Computed values

r2SCAN gives melt-quenched amorphous Hf–Al–Si–O (23.4 at.% Hf, 6.5 at.% Al, 4.5 at.% Si and 65.6 at.% O) (remark: a learned potential made the glass) a static dielectric constant of 14.510. r2SCAN predicts that melt-quenched amorphous Si–B–O–N (34.7 at.% Si, 5.2 at.% B, 25.8 at.% O and 34.3 at.% N) (remark: a learned potential made the glass) has a static dielectric constant of 6.350. r2SCAN gives melt-quenched amorphous Ta–Hf–Ge–O (23.8 at.% Ta, 3.8 at.% Hf, 1.8 at.% Ge and 70.6 at.% O) (remark: a learned potential made the glass) a static dielectric constant of 16.994. r2SCAN predicts that amorphous Ta89Nb11 oxide (remark: a learned potential made the glass) has a static dielectric constant of 19.364. r2SCAN gives amorphous Zr54La26Al20 oxide (remark: a learned potential made the glass) a static dielectric constant of 21.424. r2SCAN predicts that melt-quenched amorphous Hf–La–Al–Lu–O–N (13.9 at.% Hf, 10.4 at.% La, 7.7 at.% Al, 6.6 at.% Lu, 54.7 at.% O and 6.8 at.% N) (remark: a learned potential made the glass) has a static dielectric constant of 18.386. r2SCAN gives amorphous Ta53Nb47 oxide (remark: a learned potential made the glass) a static dielectric constant of 19.479. r2SCAN gives melt-quenched amorphous Hf–La–Al–O (13.8 at.% Hf, 13.8 at.% La, 9.7 at.% Al and 62.8 at.% O) (remark: a learned potential made the glass) a static dielectric constant of 18.366.